Simulation summary

| Compound | Space group | Theory | Result |
|---|---|---|---|
| Mg2Ta2W4Ru3 | I4/mmm | r²SCAN | compression modulus 158 GPa |
| W2Ni3Si | R-3m | r²SCAN | magnetic moment per atom 0.21 μ_B/atom |